DFT results

Compound; Space group; Theory; Remark; net spin moment [Bohr magnetons per atom]
La3Al5SiO14; P3, No. 143; r2SCAN; -; 0.00
Er2RhSi2B; Fddd, No. 70; r2SCAN+rVV10; 4f moments left out; 0.00
Ba2GeO4; C2/m, No. 12; r2SCAN; -; 0.00
Li3TaSe4; P-43m, No. 215; r2SCAN+rVV10; -; 0.00